Simulation summary

amorphous Al<sub>2</sub>O<sub>3</sub> on an amorphous In<sub>3</sub>GaZn<sub>2</sub>O<sub>8</sub> substrate, O atom (bonded to 1 H at 0.97 Å and 2 Al at 1.79 to 1.85 Å; bonded to the added H; 3.8 Å into the amorphous Al2O3 from the interface) at an O vacancy with added H (charge +3; 4.7 Å into the amorphous Al2O3 from the interface) in a stack
functional: PBEsol ΔSCF on HSE06 geometries
remark: atoms' shifts narrowly missed their lab check; one small model of the interface; includes a wider rearrangement of the stack; atoms move off their sites; the passivant doesn't stay bonded at the defect
core-level O 1s binding-energy shift (relative to the same atom without the defect): 2.57 eV
initial-state part of the O 1s shift (relative to the same atom without the defect): 2.16 eV
final-state (screening) part of the O 1s shift (relative to the same atom without the defect): 0.41 eV

HfO<sub>2</sub> (Pca2<sub>1</sub>, #29), Ti atom occupying a Hf lattice site (Ti<sub>Hf</sub>), charge +2, spin 1, about C1 symmetry, nucleus: Ti with 7 O at 1.91 to 2.25 Å, part of the defect, 2.25 Å from the atom with the most spin
functional: PBEsol on HSE06 geometries
remark: not checked against measurements; a lower, rearranged state exists; the electron may be partly the host's own
quadrupole coupling eQVzz/h of ⁴⁷Ti: 29.2 MHz

clean Si(001)-(2×1) apart from the reaction site, reaction SiH3* → SiH2* + H* (decomposition of an adsorbed fragment; the group's H moves to a surface Si atom that is three or more bonds from its site, and its Si atom bonds to a surface Si atom that is two bonds from its site) at the two atoms of one dimer (Si-SiH3 and Si-H), periodic surface cell, 2.36 nm²
functional: r2SCAN+rVV10
remark: this method missed its lab check on barriers; a bare dimer is flat rather than buckled in some state; a spin crossing wasn't calculated
activation barrier: 0.84 eV

m-ZrO<sub>2</sub>, pair made of an Y atom occupying a Zr lattice site and a N atom occupying an O lattice site (Y<sub>Zr</sub>–N<sub>O</sub>), charge +4, at a 3-fold site of O, C1 symmetry, local vibrational mode: the 2nd highest of 3, mainly a stretch of O-N
functional: HSE06 at r2SCAN's lattice
remark: its lab check passed, but had no case like this; the structure may be metastable in r2SCAN
harmonic wavenumber: 1348 cm-1

amorphous Ga2O3, O atom (bonded to 3 Ga at 1.87 to 1.92 Å) (the higher in coupling of 2 such), defect-free, quenched sample 8
functional: r2SCAN with semicore states
remark: such values missed their lab check; a learned potential made the glass
quadrupole coupling C_Q of ¹⁷O: 6.53 MHz

amorphous 10:1:1 indium-gallium-zinc oxide, In atom (neighbours O at 2.11, 2.17, 2.21 and 2.43 Å; H at 1.74 Å; nearest metal Ga at 3.09 Å; 1.74 Å from the defect) at an O vacancy with one H 2.5 Å away (charge -1; as H on metal; the missing O was bonded to 3 In and 1 Ga; the metals nearest to the vacant site are Ga at 1.6 Å, In at 2.1 Å, In at 2.2 Å, In at 2.4 Å and In at 3.6 Å)
functional: LAK on r2SCAN geometries
remark: such values missed their lab check, which had only other elements; a learned potential made the glass; the structure isn't a minimum in HSE06; metals trap two of the electrons, and in HSE06 such forms are almost never as stable as charge +1
quadrupole coupling C_Q of ¹¹⁵In: -384 MHz
field-gradient asymmetry η: 0.83

amorphous 3:2:1 indium-gallium-zinc oxide, O atom (bonded to 2 In and 1 Ga; 2.80 Å from the defect) at an O vacancy (charge 0; the missing O was bonded to 1 In and 2 Ga; nearest metals Ga at 1.5 Å, Ga at 1.7 Å, In at 2.7 Å, Ga at 3.3 Å and Zn at 3.6 Å)
functional: LAK on r2SCAN geometries
remark: such values missed their lab check; a learned potential made the glass
quadrupole coupling C_Q of ¹⁷O: 4.78 MHz

a-In-Ga-O (cation ratio In:Ga = 3:1), In atom (with a share of the trapped electrons; neighbours O at 2.19, 2.24, 2.27, 2.58 and 2.64 Å; nearest metal In at 3.08 Å; 1.48 Å from the defect) at an O vacancy (charge 0; the missing O was bonded to 3 In and 1 Ga; nearest metals In at 1.5 Å, In at 2.4 Å, Ga at 2.5 Å, In at 2.6 Å and In at 2.8 Å)
functional: LAK on r2SCAN geometries
remark: such values missed their lab check, which had only other elements; a learned potential made the glass; it may ionize in a larger cell; includes a lasting rearrangement of the glass
quadrupole coupling C_Q of ¹¹⁵In: 242 MHz
field-gradient asymmetry η: 0.57

atomic F adsorbed on Si-terminated Mo<sub>3</sub>Si(110) precovered with 5.9 F per nm², cell cross-section 1.35 nm^2
functional: r2SCAN+rVV10//rev-vdW-DF2
remark: the same calculation in rev-vdW-DF2 missed its lab check on clean surfaces
adsorption energy (negative if bound): -4.35 eV
change in adsorption energy from the clean surface (positive if weaker): 0.57 eV

bare Ni(111), reaction Ti(NMe2)4 → Ti(NMe2)3* + NMe2* (dissociative adsorption), 0.83 nm² cell
functional: r2SCAN+rVV10
remark: crowded by its periodic images
Bader charge of the reacting Ti atom at the transition state: 1.92 e
Bader charge of the reacting N atom at the transition state: -1.09 e

glassy ZrSiO<sub>4</sub>, one triplet O2 molecule, guest stationary in the most stable position of one cell, its centre 2.66 Å from the nearest atom of the empty glass, nearest guest–host pair O–O at 2.78 Å
functional: r2SCAN+rVV10
remark: a learned potential made the glass; bonds of the glass change; the search can miss sites where the gas takes an electron or reacts
Bader charge of the molecule: -0.03 e
share of the free molecule's spin that stays on it: 0.98
bond length in the molecule: 1.224 Å
largest displacement of an atom of the glass: 0.71 Å
strain energy of the glass: 0.14 eV
strain energy that stays once the gas is removed: 0.05 eV

a-In-Zn-O (cation ratio In:Zn = 2:1), O atom (bonded to 3 In and 1 Zn at 1.98 to 2.35 Å), defect-free, melt-quenched sample 5
functional: LAK on r2SCAN geometries
remark: such values missed their lab check; a learned potential made the glass
quadrupole coupling C_Q of ¹⁷O: 1.84 MHz

silicon-rich a-SiN:H ([H] = 13 at.%, cell composition Si<sub>52</sub>N<sub>56</sub>H<sub>16</sub>), one He atom, at one cell's bottleneck, in a ring of 4 Si and 4 N atoms, centred 1.87 Å from the nearest atom of the undisturbed glass, closest contact He to N 2.01 Å
functional: r2SCAN on r2SCAN+rVV10 geometries
remark: not checked against measurements; the glass is a bond-switching model
barrier to permeation (highest point of the easiest path through the glass, relative to the free gas): 2.11 eV
barrier to diffusion (highest point of the easiest path through the glass, relative to the lowest site): 2.10 eV

gaseous GeH3Ph, name: phenylgermane
functional: binary-encounter-Bethe (BEB) theory on G0W0 levels//ωB97X-D3(BJ)
remark: not checked against measurements
electron energy at the peak of the ionization cross section: 68 eV

tetragonal lead titanate (P4mm), K substitutional on Ti, each chemical potential set to the energy per atom of the pure element
functional: r2SCAN with HSE06 band edges
remark: not converged with the cell's size; not checked against measurements
formation energy with Fermi level in mid gap: 7.06 eV
most stable charge with Fermi level in mid gap: -3 e

amorphous SiO<sub>2</sub> surface with 4.1 OH groups per nm², band of the Si-O stretch of OH bonded to Si (one mode per cell) at the reacting site after the step O-H* + SiMe3Cl → O-SiMe2Cl* + CH4, supercell cross-section 1.5 nm²
functional: rev-vdW-DF2
remark: not checked against measurements; one small patch, and a learned potential made the glass; the product may have lower forms; less sure, as it couples to atoms that were held
infrared intensity (per cell, field normal to the surface): 41 km/mol

gas-phase ligand exchange MoCp2Cl2 + AlCl3 → MoCpCl3 + AlCpCl2
functional: ωB97M-V//ωB97X-D3(BJ)
remark: not checked against measurements; spin-contaminated
transition-state enthalpy at 298 K (relative to the separated reactants, singlet path, step 2 of 2): 79.8 kJ/mol

reaction Ti(N(CH3)2)2Cl2* → Ti(N(CH3)2)Cl2* + N(CH3)2* on Si-terminated C54-TiSi2(111) precovered with 5.1 I per nm², cell cross-section 1.36 nm^2
functional: r2SCAN+rVV10//rev-vdW-DF2
remark: the same calculation in rev-vdW-DF2 missed its lab check on clean surfaces' barriers; the surface itself rearranges; any barrier to entering the layer is left out; only an estimate, as no saddle converged
energy of the transition state relative to the gas-phase reactant: 0.19 eV

SiO<sub>2</sub> on (001)-oriented Si with 1.5% compressive biaxial strain applied, interstitial H (charge -1; 5.1 Å into the amorphous SiO2 from the interface; nearest its centre are H at 0.0 Å, Si at 1.5 Å and O at 2.3 Å) in a stack
functional: PBEsol on HSE06 geometries
remark: atoms' shifts narrowly missed their lab check; one small model of the interface
initial-state Si 2p binding-energy shift caused by the defect (one atom 1.5 Å from the defect's centre): -1.80 eV
initial-state O 1s binding-energy shift caused by the defect (one atom 2.3 Å from the defect's centre, the 3rd highest in value of 3 sorts there): -1.86 eV
initial-state O 1s binding-energy shift caused by the defect (one atom 2.3 Å from the defect's centre, the 2nd highest in value of 3 sorts there): -1.75 eV
initial-state O 1s binding-energy shift caused by the defect (one atom 2.3 Å from the defect's centre, the highest in value of 3 sorts there): -1.67 eV
initial-state O 1s binding-energy shift caused by the defect (one atom 2.7 Å from the defect's centre): -0.82 eV
initial-state O 1s binding-energy shift caused by the defect (mean over 2 atoms 2.8 Å from the defect's centre): -0.68 eV

SiH<sub>2</sub>Cl<sub>2</sub> adsorbed on the bare (111) surface of Ge in a (2×2) adatom plus rest-atom reconstruction, not dissociated, surface concentration 0.60E14 cm-2
functional: HSE06-D3//r2SCAN+rVV10
remark: the same calculation in r2SCAN+rVV10 missed its lab check; at best metastable, as a reacted form is lower in r2SCAN+rVV10
adsorption energy (negative if bound): -0.57 eV

NH3 adsorbed on Al/Ru-terminated RuAl(110)
functional: optB88-vdW//rev-vdW-DF2
remark: the same calculation in rev-vdW-DF2 missed its lab check
adsorption energy (negative if bound): -1.05 eV

the reactant complex of the gas-phase protolysis Rh(Me-amd)(CO)2 + N2H4 → Rh(NH2NH)(CO)2 + HMe-amd, singlet; HMe-amd: N,N'-dimethylacetamidine, Me-amd: N,N'-dimethylacetamidinate
functional: r2SCAN-D4//ωB97X-D3(BJ)
remark: not checked against measurements
enthalpy at 298 K relative to the separated reactants: -25.5 kJ/mol

chlorine-covered germanium (001) 2×1 surface, reaction GeH4(g) + Cl* → GeH3* + HCl(g) (exchange with a surface group; the two bonds swap partners) at a surface Sn atom next to Ge, periodic surface cell, 2.56 nm²
functional: ωB97M-V//r2SCAN+rVV10
remark: not checked against measurements
activation barrier (from the adsorbed state): 1.69 eV
transition-state energy (relative to the separated reactants): 1.45 eV
reverse barrier (from the adsorbed products): 1.63 eV
overall barrier (largest rise from any state to a later one, desorption included): 1.69 eV

diamond (Fd-3m) with B on 0.781% of the C sites (1.4×10²¹ cm⁻³), periodic array of neutral dopants, at the undoped r2SCAN lattice
functional: DFT (r2SCAN)
remark: not checked against measurements
change from spin-orbit coupling in the Fermi level's depth in the band (undoped host with as many holes in rigid bands): 0.004 eV

C (Fd-3m), Mo on C's site, charge +2, atom: C with 3 C at 1.47 to 1.62 Å and 1 Mo at 1.81 Å, 1.8 Å from the defect
functional: PBEsol ΔSCF on r2SCAN geometries
remark: such values missed their lab check; one k-point can split like atoms by about 0.3 eV
core-level C 1s binding-energy shift (relative to the perfect crystal): 1.11 eV

amorphous 2:1:3 indium-gallium-zinc oxide, O atom (bonded to 1 In, 1 Ga and 1 Zn; 1.76 Å from the defect) at interstitial H (charge -1; as a hydroxyl; nearest metals Zn at 2.4 Å, Ga at 2.4 Å, In at 2.6 Å, In at 2.8 Å and Zn at 3.0 Å)
functional: LAK on r2SCAN geometries
remark: such values missed their lab check; a learned potential made the glass; metals trap two of the electrons, and in HSE06 such forms are almost never as stable as charge +1
quadrupole coupling C_Q of ¹⁷O: 3.65 MHz

I adsorbed on clean Au(100), coverage 3.0 nm⁻², 1.34 nm^2 surface supercell
functional: r2SCAN+rVV10
remark: from a provisional projection
mean ICOHP of the intact back bonds to Au before the modification (surface Au bonded to 1 I of the added atoms): -0.71 eV
mean ICOHP of the intact back bonds to Au after the modification (surface Au bonded to 1 I of the added atoms): -0.64 eV

2H-MoS<sub>2</sub> (P6<sub>3</sub>/mmc, #194), pair made of a Re atom occupying a Mo lattice site and a C atom occupying a S lattice site (Re<sub>Mo</sub>–C<sub>S</sub>), 2H polytype, at the measured lattice, charge 0, Cs symmetry, local vibrational mode: the 2nd highest of 3
functional: DFT (r2SCAN)
share of the mode's kinetic energy (on the defect's C): 0.94
share of the mode's kinetic energy (on a Mo 2.05 Å from the defect's C): 0.03
angle of the motion from the c axis (for the defect's C): 82 degrees

reaction Ru(tmm)(CO)3* → Ru(CO)3* + tmm* on Ru(10-15) precovered with 8.9 CO per nm², 1.69 nm² cell, tmm: trimethylenemethane
functional: harmonic transition-state theory on RPBE//rev-vdW-DF2
remark: the saddle has no imaginary mode on a rigid slab; may be too fast, as any rise to the separated fragments isn't counted
log10 of the reaction probability per collision from the gas (300 °C, if the layer doesn't block it): -24.9

H<sub>3</sub>PO<sub>4</sub>-mediated Si–O bond scission in the SiO<sub>2</sub> model cluster Si(OH)<sub>3</sub>-OSi(OH)<sub>3</sub> in water, +1 explicit H₂O, etchant 1 mol/L, alternative associative pathway (not the lowest-barrier one found)
functional: ωB97M-V/SMD//B3LYP-D4
remark: this method missed its lab check
Gibbs energy barrier at 25 °C (largest rise from the reactants or any minimum reached first): 77.9 kJ/mol

the reaction Ni(tmeda)Cl2* + Al(C2H5)2* → Ni(tmeda)Cl* + Al(C2H5)2Cl* on Al-terminated Ni2Al3(10-11), tmeda: tetramethylethylenediamine
functional: r2SCAN+rVV10//rev-vdW-DF2
remark: the same calculation in rev-vdW-DF2 missed its lab check
activation barrier from the separately adsorbed reactants: 0.70 eV

InGaZnO<sub>4</sub> (P2/m, #10), pair made of a Zn-on-Ga antisite defect and a Hf atom occupying an In lattice site (Zn<sub>Ga</sub>–Hf<sub>In</sub>), Ga and Zn ordered in rows, charge +1, spin 1/2, on the In site with 6 O at a mean 2.19 Å, about Cs symmetry, nucleus: Hf with 7 O at 2.08 to 2.33 Å, part of the defect, 6.18 Å from the atom with the most spin
functional: hybrid DFT (HSE06)
remark: the isotropic part lacks core polarization
principal ¹⁷⁷Hf hyperfine value (smallest in size): -0.11 MHz
principal ¹⁷⁷Hf hyperfine value (middle in size): -0.18 MHz
principal ¹⁷⁷Hf hyperfine value (largest in size): -0.18 MHz